Calculated properties

| compound | case | functional | remark | result |
|---|---|---|---|---|
| H-terminated Si(100)-(2×1), one H per dimer atom | etch step (*O)2(*SiH)SiF + HF(g) → (*O)2SiF2 + *SiH2 (HF breaking the Si-Si dimer bond; O inserted in two of its back bonds), lateral cell area of 1.18 nm² | r2SCAN+rVV10 | - | Si-F distance at the transition state (a bond that the reaction forms) 1.98 Å; Si-H distance at the transition state (a bond that the reaction forms) 1.82 Å; F-H distance at the transition state (a bond that the reaction breaks) 1.17 Å; Si-Si distance at the transition state (a bond that the reaction breaks) 2.76 Å; lower bound on the transition state's imaginary frequency 940 cm-1 |
| Si0.5Ge0.5(100)-(2×1) with one H per dimer atom | etch step (*Ge)SiF3 + HF(g) → *GeH + SiF4(g) (HF breaking the last Si-Ge back bond; once the site has reacted with 2 HF), bonded neighbors of one Si in the initial state: F (1.58 Å), F (1.59 Å), F (1.59 Å), Ge (2.37 Å), lateral cell area 1.22 nm² | r2SCAN+rVV10 | one random arrangement of the alloy | Si-F distance at the transition state (a bond that the reaction forms) 1.91 Å; Ge-H distance at the transition state (a bond that the reaction forms) 1.86 Å; F-H distance at the transition state (a bond that the reaction breaks) 1.18 Å; Si-Ge distance at the transition state (a bond that the reaction breaks) 2.67 Å; lower bound on the transition state's imaginary frequency 971 cm-1 |
| a-SiO2 with 4.1 Si-CH3 groups/nm² | etch step (*O)3Si(CH3) + HF(g) + HF(g) → (*O)3SiF + CH4(g) + HF(g) (HF replacing CH3, with a second HF as the proton's relay), Si center with bond distances of 1.62, 1.64 and 1.67 Å to O and 1.85 Å to C before reaction, 1.85 Å bond cleaved, 1.45 nm² simulation cell | r2SCAN+rVV10 | one patch of a glass that a learned potential made; one site of one small amorphous model | Si-F distance at the transition state (a bond that the reaction forms) 1.94 Å; F-H distance at the transition state (a bond that the reaction forms) 1.14 Å; C-H distance at the transition state (a bond that the reaction forms) 1.32 Å; F-H distance at the transition state (a bond that the reaction breaks, shorter of two) 1.15 Å; F-H distance at the transition state (a bond that the reaction breaks, longer of two) 1.23 Å; Si-C distance at the transition state (a bond that the reaction breaks) 2.08 Å |